Simulation summary

According to HSE03+SOC, monoclinic Ni3ZrGe2Si2 in Pm has a theoretical energy band gap of 0.0 eV.

According to r2SCAN+D3(BJ), rhombohedral La2S2Te in R3m has a ΔHf of -2.2 eV/atom.